Simulation summary

Compound, System, Theory, Result
OH adsorbed on Rh(100), -, rev-vdW-DF2, "net QTAIM charge on the adsorbate -0.42 e; adsorbate-induced work function change, one adsorbate per 1.16 nm² -0.10 eV; highest adsorbate normal-mode frequency (harmonic approximation) 3579 cm-1"
C2H5 adsorbed on Ru(0001) precovered with 1.3 dmbd per nm², "1.59 nm² cell, dmbd: 2,3-dimethylbutadiene", rev-vdW-DF2, net QTAIM charge on the adsorbate -0.31 e; adsorption-induced work function shift Δφ -0.18 eV; highest adsorbate normal-mode frequency (harmonic approximation) 3006 cm-1
BH3 on N(CH3)2-precovered Mo(110) (2.7 N(CH3)2/nm²), slab cell with a surface area of 1.12 nm², rev-vdW-DF2, net QTAIM charge on the adsorbate -0.76 e; adsorption-induced work function shift Δφ -0.02 eV; highest adsorbate normal-mode frequency (harmonic approximation) 2065 cm-1